Calculated properties

B4SbAsP2 in Pm, under +4.5% shear between [010] and [001] | GGA-PBEsol | energy relative to the unstrained cell: 8.677 meV/atom | shear stress: 4.591 GPa
LiN3 in R-3m, +1.12% shear strain between [0001] and [1-100] | r²SCAN | energy relative to the unstrained cell: -0.082 meV/atom | shear stress: -0.210 GPa
AgBC4N4 in P-43m, -1.6% axial strain in the [001] direction | MACE-MPA-0 (machine-learned potential) | energy relative to the unstrained cell: 0.144 meV/atom | uniaxial stress, positive in tension: -0.151 GPa
intermetallic Ru3Co3Ni in I4mm, (001) in-plane biaxial strain of -3% | r²SCAN (remark: doubtful) | energy relative to the unstrained cell: 16.61 meV/atom | mean in-plane stress, positive in tension: -8.364 GPa
Xe in Im-3m, under +3.6% shear between [001] and [110] | r2SCAN+D3(BJ) | energy relative to the unstrained cell: 0.821 meV/atom | shear stress: 0.116 GPa
intermetallic CuAl8 in I4/mmm, (001) in-plane biaxial strain of +2% | EAM (force field) | energy relative to the unstrained cell: 2.845 meV/atom | mean in-plane stress, positive in tension: 1.448 GPa
Ni3Sn in P63/mmc, +2% uniaxial strain along [0001], other dimensions held | MACE-MPA-0 (machine-learned potential) | energy relative to the unstrained cell: 4.263 meV/atom | uniaxial stress, positive in tension: 5.152 GPa
intermetallic Ta5Mn3 in P4/mmm, uniaxial [001] strain of +2.25%, laterally clamped | r²SCAN (remark: doubtful) | energy relative to the unstrained cell: 9.182 meV/atom
tin platinum oxide SnPtO4 in Cmmm, under biaxial strain of +1.5% in the (100) plane, other dimensions fixed | rev-vdW-DF2 | energy relative to the unstrained cell: 8.250 meV/atom | mean in-plane stress, positive in tension: 7.686 GPa
intermetallic VPd7 in I4/mmm, under biaxial strain of +3% in the (110) plane, other dimensions fixed | GGA-PBEsol | energy relative to the unstrained cell: 35.14 meV/atom | mean in-plane stress, positive in tension: 12.14 GPa
Sc4TeS2 in Cmcm, under biaxial strain of +1.5% in the (010) plane, other dimensions fixed | SevenNet-0 (machine-learned potential) | energy relative to the unstrained cell: 4.981 meV/atom | mean in-plane stress, positive in tension: 2.528 GPa
In2TaNbO8 in P2, +2.4% biaxial strain in the (010) plane | PET-MAD-S 1.6 (machine-learned potential) | energy relative to the unstrained cell: 12.44 meV/atom | mean in-plane stress, positive in tension: 6.849 GPa